Calculated properties

## HfCuZn4 (space group P6/mmm, No. 191)
PBEsol results
compression modulus: 120 GPa

## MnBi2O6 (space group P-31m, No. 162)
HSE06 results
remark: not the ground state; doubtful
compression modulus: 109 GPa

## Ag2HfCl6 (space group P-31m, No. 162)
PET-OMAD-S+D3(BJ) (machine-learned potential) results
compression modulus: 22 GPa

## TaHf2MoCo2 (space group Fmm2, No. 42)
PBEsol results
compression modulus: 201 GPa

## Ta2CoNi3 (space group R-3m, No. 166)
HSE06 results
compression modulus: 250 GPa

## RbSnP (space group R3m, No. 160)
MACE-MPA-0 (machine-learned potential) results
compression modulus: 32 GPa

## ordered LiMgIn0.5Ga0.5O3 (space group C2, No. 5)
PBEsol results
compression modulus: 139 GPa

## Sc2TiN2 (space group R-3m, No. 166)
PBEsol results
compression modulus: 142 GPa

## ZrAuAl (space group F-43m, No. 216)
PBEsol results
compression modulus: 129 GPa

## NaSrIrH6 (space group P3m1, No. 156)
PBEsol results
compression modulus: 33 GPa

## Lu2C3N6 (space group C2/m, No. 12)
PBEsol results
compression modulus: 117 GPa

## TaCuGa2 (space group P4/mmm, No. 123)
r²SCAN results
compression modulus: 160 GPa